{"formula": "AlMe2Cl adsorbed on hydroxylated rutile SnO2(110), with 4.7 terminal OH and 4.7 bridging OH per nm²", "case": "associative (non-dissociative) adsorption at 0.78 nm⁻²", "xc": "rev-vdW-DF2//r2SCAN+rVV10", "remark": "not checked against measurements; depends on the slab's thickness; counts from the monomer, though the vapour can be largely dimers; at best metastable, as a reacted form is lower in r2SCAN+rVV10; a bond of the surface opens", "adsorption energy (negative if bound) [eV]": -1.59}
{"formula": "ZnSe", "case": "point defect W_Zn", "xc": "DD-RSH-CAM", "remark": "a charge may not be stable", "lowest stable charge [e]": -1}
{"formula": "the reaction TiCpCl3(g) + 3 AlH3(N(CH3)3)(g) → TiAl(s) + AlCp(g) + AlCl3(g) + 3 N(CH3)3(g) + 9/2 H2(g)", "xc": "ωB97M(2) with measured sublimation enthalpies and rev-vdW-DF2's formation energy of the solid", "remark": "the same calculation in ωB97M-V missed its lab check", "reaction enthalpy at 298 K [eV]": 1.64}
{"formula": "amorphous WO3 with 4.1 OH per nm² (a model of tungsten's native oxide)", "case": "bis(dimethylamino)dimethylsilane adsorbed, 1.46 nm² cell", "xc": "r2SCAN+rVV10", "remark": "not checked against measurements; one patch of a glass that a learned potential made", "molecular adsorption energy (negative if bound) [eV]": -1.28}
{"formula": "the gas-phase dissociative ionization e⁻ + SiH3(NCO) → SiH3 + NCO⁺ + 2 e⁻", "xc": "PBE0-D3(BJ)//ωB97X-D3(BJ)", "remark": "not checked against measurements", "thermochemical threshold energy at 0 K [eV]": 16.57}
{"formula": "(Mg, Ti)-codoped w-AlN with Mg on 25% and Ti on 25% of cation sites", "case": "fully relaxed Al24Mg12Ti12N48 supercell, one special quasi-random structure", "xc": "r2SCAN+rVV10", "remark": "this method missed its lab check", "optical permittivity perpendicular to c": 5.24, "optical permittivity along c": 5.55}
{"formula": "Si", "case": "As_Si-C_Si pair, most stable geometry for each charge state", "xc": "r²SCAN", "remark": "the pair may not be bound", "relaxation volume (charge +1, Fermi level at the valence band top) [Å³]": -20.6, "relaxation volume (charge +1, Fermi level at the conduction band bottom) [Å³]": -23.4, "slope of the formation energy with tensile biaxial strain in the (001) plane (charge +1, Fermi level at the valence band top) [meV/%]": 158, "slope of the formation energy with tensile strain under uniaxial stress along [110] (charge +1, Fermi level at the valence band top, minimum over orientations) [meV/%]": 68, "slope of the formation energy with tensile strain under uniaxial stress along [110] (charge +1, Fermi level at the valence band top, maximum over orientations) [meV/%]": 79}
{"formula": "(2×1)-reconstructed Ge(100) surface with each dimer atom capped by a single H", "case": "etch step (*Ge)2(*GeH)GeH + NH3(g) → (*Ge)(*GeH)GeH(NH2) + *GeH (NH3 breaking the Ge-Ge back bond), A_cell = 1.28 nm²", "xc": "r2SCAN+rVV10", "length of the new Ge-N bond in the product [Å]": 1.85, "length of the new Ge-H bond in the product [Å]": 1.54}
{"formula": "α-cristobalite SiO2(101) with 4.9 Q³ silanols/nm²", "case": "O atom (in Cl3H2HfO3Zr; bonded to Hf and Zr) of the adsorbed product of the step Zr-O-H* + HfCl4 → Zr-O-HfCl3* + HCl (earlier: ZrCl4 binds at O-H and loses Cl as HCl, then H2O replaces the grafted group's Cl with OH, releasing HCl (three times)), adsorbate coverage of 0.61 per nm²", "xc": "r2SCAN ΔSCF on r2SCAN+rVV10 geometries", "remark": "its lab check passed, but had no case like this; the product may have lower forms", "core-level O 1s binding energy (from the vacuum level of the adsorbate-free surface, calibrated to one measured line) [eV]": 536.42, "core-level O 1s binding-energy shift (relative to the substrate's own line) [eV]": -1.55, "initial-state part of the O 1s shift (relative to the substrate's own line) [eV]": -0.36, "final-state (screening) part of the O 1s shift (relative to the substrate's own line) [eV]": -1.19}
{"formula": "Si–Cl bond cleavage by F⁻ in Si(SiH3)3–Cl (a cluster model of halogen-etched silicon) in aqueous solution", "case": "microsolvated by 6 extra waters, 1 mol/L etchant, associative route", "xc": "r2SCAN-D4/SMD//B3LYP-D4", "remark": "this method missed its lab check; rough, as its top isn't a saddle", "Gibbs energy barrier at 25 °C (largest rise from the reactants or any minimum reached first) [kJ/mol]": 51.6, "log10 of the Eyring rate per bond in s⁻¹ (25 °C, 1 mol/L of etchant)": 3.8}
{"formula": "porous carbon-doped oxide (SiCOH) with a methyl-to-silicon ratio of 2:3 (Si27C18O45H54 supercell)", "case": "one He atom, most stable site in a single supercell, center 2.83 Å from the nearest unperturbed host atom, shortest guest–host distance d(He–H) = 2.83 Å", "xc": "r2SCAN on r2SCAN+rVV10 geometries", "remark": "not checked against measurements; the glass is a bond-switching model", "solution energy (from the free gas, negative if bound) [eV]": 0.01}
{"formula": "individual Rh atom on an uncovered GaN(10-10) substrate", "xc": "PBEsol", "remark": "the same calculation in r2SCAN+rVV10 missed its lab check on barriers", "hopping diffusion barrier in the easiest direction [eV]": 0.370, "hopping diffusion barrier in the second easiest direction [eV]": 1.172}
{"formula": "anatase TiO2", "sg": "I41/amd", "case": "Al on Ti's site, charge 0, spin 1/2, about Cs symmetry, nucleus: Al with 6 O at 1.85 to 1.94 Å, part of the defect, 1.94 Å from the atom with the most spin", "xc": "r2SCAN on HSE06 geometries", "remark": "a lower, rearranged state exists; the isotropic part lacks core polarization", "isotropic ²⁷Al hyperfine coupling a [MHz]": -17.3, "axial ²⁷Al hyperfine coupling b (A∥ = a + 2b) [MHz]": 0.93}
{"formula": "layered Ruddlesden-Popper perovskite Ca2TiO4", "case": "stress-free, space group Pbca, the ideal Ruddlesden-Popper cell's axes a ≤ b", "xc": "LDA", "remark": "the same calculation in PBEsol on the r2SCAN+rVV10 structure missed its lab check", "optical permittivity along a": 5.16, "optical permittivity along b": 5.16, "optical permittivity along c": 4.83}
{"formula": "a-In-Zn-O (cation ratio In:Zn = 1:1)", "case": "O atom (bonded to 3 In and 1 Zn; 3.48 Å from the defect) at interstitial H (charge -1; as a hydroxyl; nearest metals Zn at 2.5 Å, In at 2.6 Å, In at 2.7 Å, Zn at 2.8 Å and In at 2.8 Å)", "xc": "r²SCAN", "remark": "such values missed their lab check; a learned potential made the glass; it may ionize in a larger cell; metals trap two of the electrons, and in HSE06 such forms are almost never as stable as charge +1; includes a lasting rearrangement of the glass", "quadrupole coupling C_Q of ¹⁷O [MHz]": 2.65, "field-gradient asymmetry η": 0.51}
{"formula": "interstitial oxygen in amorphous gallium zinc oxide (Ga:Zn = 1:1)", "case": "at a site where it rests at charge 0 as a peroxide ion, with O bonded to Ga at 1.98 Å, Zn at 2.15 Å, and O bonded to Ga at 1.92 Å, Zn at 1.98 Å, Zn at 2.15 Å, Fermi level at the conduction band minimum, against ½O2", "xc": "HSE06", "remark": "a learned potential made the glass; not checked against measurements, and a related check on crystals missed; one site in one model", "formation energy (charge 0) [eV]": 1.11, "formation energy (charge -2) [eV]": -1.53}